| Crystal | Space group | System | Method | Carbon-13 contact hyperfine coupling [MHz] | Dipolar ¹³C hyperfine coupling constant T (A∥ = a_iso + 2T) [MHz] | Spin density integrated over the atom's Voronoi cell [electrons] | s contribution to the site's PAW-sphere spin magnetisation [electrons] | p contribution to the site's PAW-sphere spin magnetisation [electrons] |
|---|---|---|---|---|---|---|---|---|
| 3C-SiC | F-43m | Al on Si's site next to C on Si's site, 3C polytype, charge 0, spin 1/2, about Cs symmetry, nucleus: C with 4 C at 1.59 to 1.69 Å, part of the defect, 1.59 Å from the atom with the most spin | hybrid DFT (HSE06) | -18.4 | 1.28 | -0.002 | -0.003 | -0.006 |